Relaxed structures from a DFT study of Mn on Hf's site in HfSiO4 (I41/amd)

They can include metastable forms, forms that only their symmetry keeps from distorting, and reference structures, such as a clean host or a free molecule. Many lattices were held, and may come from another functional. Learned potentials proposed many of the starting structures, and made any amorphous part.

A supercell with the defect (29 Hf, 1 Mn, 120 O and 30 Si atoms, charge +1, net moment 2 μB), relaxed in HSE06:
180
Lattice="9.8718 3.2906 8.9562 3.2906 -9.8718 -8.9562 -3.2906 9.8718 -8.9562" pbc="T T T"
O 0.004 0.474 -16.721
Si 0.004 1.645 -15.566
O 1.212 -1.623 -15.266
O 1.227 1.644 -14.544
Hf 3.314 1.64 -14.156
O 3.298 -0.44 -13.756
O -0.002 3.72 -13.091
Si 3.289 -1.661 -12.682
Hf 0.001 1.646 -12.632
O 2.079 -5.023 -12.266
O 2.088 1.642 -12.256
O 4.519 1.645 -12.268
O 2.076 -1.667 -11.599
O 4.499 -1.67 -11.597
Si 3.289 -5.079 -11.171
Si 3.306 1.637 -11.183
Hf 0.001 4.95 -11.194
O 0 0.43 -10.776
O 6.592 0.438 -10.788
O 0.001 2.863 -10.776
O 6.594 2.87 -10.78
O 3.277 -6.297 -10.067
O 3.289 -3.825 -10.112
O 3.302 0.416 -10.109
O 3.312 2.855 -10.105
Hf 3.286 -1.672 -9.716
Si 0 1.646 -9.699
Si 6.592 1.649 -9.704
Hf 3.297 4.934 -9.684
Mn 3.319 -8.229 -9.253
O 1.203 -1.67 -9.303
O 5.366 -1.655 -9.292
O 1.223 4.948 -9.294
O 5.472 4.933 -9.299
O -1.21 4.96 -9.302
O 5.359 -4.951 -8.619
O 1.219 1.646 -8.628
O 5.38 1.646 -8.623
O 7.805 1.65 -8.621
O -1.215 8.243 -8.621
Hf 3.286 -4.914 -8.221
Si 6.581 -1.646 -8.21
Hf 3.304 1.634 -8.212
Si 0.002 4.949 -8.218
Si 6.693 4.935 -8.216
O 3.293 -7.057 -7.765
O 3.287 -2.867 -7.813
O 3.286 -0.446 -7.809
O 3.308 3.727 -7.806
O 3.309 6.145 -7.808
O 6.579 -2.861 -7.129
O 6.588 -0.431 -7.129
O -0.001 3.73 -7.15
O 6.653 3.724 -7.135
O 6.649 6.147 -7.136
O -0.001 6.158 -7.131
Hf 0.004 1.644 -6.76
Hf 6.577 -4.936 -6.716
Si 3.29 -1.652 -6.722
Hf 6.589 1.645 -6.719
Si 3.299 4.937 -6.718
Hf 0.004 8.227 -6.715
O 2.081 -4.958 -6.314
O 4.495 -4.959 -6.311
O 2.089 1.645 -6.318
O 4.515 1.647 -6.324
O 8.67 1.668 -6.312
O 2.078 8.223 -6.305
O 4.504 8.224 -6.307
O 2.077 -1.66 -5.64
O 4.505 -1.655 -5.645
O 8.662 -1.644 -5.639
O 2.083 4.943 -5.639
O 4.515 4.941 -5.644
O 8.654 4.936 -5.588
Si 3.287 -4.941 -5.22
Hf 6.58 -1.643 -5.224
Si 3.306 1.647 -5.239
Si 9.876 1.653 -5.219
Hf 0.003 4.936 -5.23
Hf 6.565 4.938 -5.209
Si 3.291 8.222 -5.223
O 0.018 0.429 -4.88
O 0.017 2.859 -4.879
O 6.587 -6.153 -4.802
O 6.576 -3.725 -4.811
O 6.582 0.436 -4.813
O 6.569 2.862 -4.812
O -0.006 7 -4.807
O 6.575 7.02 -4.809
O 3.318 0.43 -4.162
O 3.318 2.863 -4.161
O 3.286 -3.723 -4.145
O 9.87 -3.73 -4.144
O 9.874 0.433 -4.145
O 9.873 2.862 -4.133
O 3.289 7.01 -4.139
O 3.294 9.437 -4.141
Si 0.1 1.644 -3.825
Si 6.57 -4.936 -3.73
Hf 3.288 -1.638 -3.734
Hf 9.878 -1.643 -3.733
Si 6.568 1.648 -3.728
Hf 3.28 4.931 -3.727
Si 6.58 8.238 -3.731
O 7.798 -1.652 -3.321
O 1.214 -1.566 -3.31
O 5.368 -1.645 -3.323
O 1.207 4.857 -3.31
O 5.359 4.941 -3.318
O 7.787 4.94 -3.303
O 1.256 1.644 -2.76
O 5.37 -4.939 -2.639
O 7.788 -4.936 -2.64
O 5.354 1.647 -2.641
O 7.78 1.65 -2.644
O 5.37 8.248 -2.644
O 7.791 8.244 -2.646
Hf 3.261 1.646 -2.265
Hf 9.81 -4.938 -2.245
Si 6.582 -1.647 -2.24
Hf 9.858 1.634 -2.236
Si 6.568 4.946 -2.231
Hf 3.29 8.222 -2.235
O 9.876 -2.877 -1.824
O 3.291 -2.846 -1.833
O 3.282 -0.418 -1.827
O 9.871 -0.448 -1.837
O 3.276 3.713 -1.825
O 3.285 6.143 -1.826
O 6.591 -2.863 -1.158
O 6.571 -0.433 -1.157
O 6.57 6.166 -1.155
O 6.587 10.404 -1.156
O 6.56 3.73 -1.15
Hf 6.581 8.252 -0.761
Si 9.871 -1.656 -0.749
Si 3.29 -1.633 -0.749
Hf 6.546 1.647 -0.744
Si 3.282 4.928 -0.746
O 11.244 -4.937 -0.344
O 1.931 1.644 -0.284
O 4.397 1.647 -0.345
O 8.638 1.631 -0.343
O 4.505 8.236 -0.337
O 8.659 -1.652 0.334
O 11.085 -1.654 0.333
O 4.501 -1.641 0.336
O 4.493 4.933 0.34
O 8.654 4.936 0.328
Hf 6.58 -1.643 0.743
Si 9.858 1.631 0.734
Hf 6.571 4.944 0.741
Hf 6.585 11.493 0.736
Si 3.209 1.646 0.763
O 6.585 7.023 1.148
O 6.584 9.446 1.147
O 6.556 0.436 1.151
O 6.558 2.857 1.151
O 3.252 0.433 1.842
O 9.868 0.422 1.823
O 9.866 2.85 1.804
O 3.247 2.857 1.842
Hf 9.869 -1.647 2.236
Si 6.576 1.646 2.237
Si 6.584 8.229 2.235
O 5.363 4.936 2.65
O 7.794 4.934 2.638
O 5.369 1.648 3.325
O 7.793 1.641 3.317
O 7.797 8.236 3.319
Hf 9.875 1.643 3.723
Si 6.584 4.934 3.718
O 9.876 -0.421 4.146
O 6.58 3.726 4.813
Hf 6.599 1.636 5.228
O 8.668 1.727 5.646
O 8.579 4.934 6.053
Si 9.878 1.786 6.741
O 9.862 3.004 7.845
